Simulation summary

GGA-PBEsol run on Y3Zn2Ga(110) (P4/mmm, No. 123), 9.9 Å thick finished: computed energy gap = 0.00 eV
HSE06+D3(BJ) run on BiTeSe4 (P-1), sheet, 3 layers finished: computed energy gap = 0.00 eV
HSE06 hybrid DFT run on Pb4SnS3Se2(100) (Imm2, No. 44), 8.4 Å thick finished: computed energy gap = 1.62 eV
GW (G0W0@r2SCAN) run on Ag2PdO2(110) (C2/m, No. 12), 8.5 Å thick finished: computed energy gap = 0.84 eV
r2SCAN meta-GGA run on ScNi2Ga(110) (Fm-3m, No. 225), 8.4 Å thick finished: computed energy gap = 0.00 eV
HSE06 hybrid DFT run on A15 Nb3Pt (Pm-3n, No. 223) finished: computed energy gap = 0.00 eV [experiment: band gap 0 eV (A15, a metal, no gap)]
HSE06 hybrid DFT run on Mg8Pt4Pd2ZnIn (P2/m, No. 10) finished: computed energy gap = 0.00 eV
HSE06 hybrid DFT run on CsRbTe3(110) (Cmc21, No. 36), 13.7 Å thick finished: computed energy gap = 1.57 eV
GGA-PBEsol run on MgV2Rh3 (P4/mmm) finished: computed energy gap = 0.00 eV
HSE06 hybrid DFT run on Co2NiAgAl4 (Cmmm, No. 65) finished: computed energy gap = 0.00 eV
BEEF-vdW run on Ca5Zn4Ge (P4/mmm) finished: computed energy gap = 0.00 eV
HSE06 hybrid DFT run on Ti3TaNb, (110) surface slab, thickness: approx. 10 Å, indexing: ordered cell finished: computed energy gap = 0.00 eV
r2SCAN+SOC run on Ti4Pt5Zn (P4/mmm), (101) surface, 11.1 Å film finished: computed energy gap = 0.00 eV
GGA-PBEsol run on Cs3H2F(001) (Immm, No. 71), 6.5 Å thick finished: computed energy gap = 1.81 eV
r2SCAN+SOC run on NbIr2Cu(100) (I4/mmm, No. 139), 7.9 Å thick finished: computed energy gap = 0.00 eV
WC run on hexagonal Pd2Ge finished: computed energy gap = 0.00 eV